DFT results

## Cu2InPt3 (010) surface (Cmmm), d_slab = 6.0 Å
DFT-r2SCAN results
surface energy: 1.49 J/m²

## AgAuGe2La (100) surface (I-4m2), d_slab = 6.5 Å
DFT-PBEsol results
surface energy: 1.25 J/m²

## N5Nb3Ti2 (110) surface (I4/mmm), d_slab = 8.6 Å
DFT-r2SCAN results
surface energy: 1.29 J/m²

## CuNiTe (001) surface (P4/nmm), d_slab = 11.5 Å
r²SCAN+rVV10 results
surface energy: 0.67 J/m²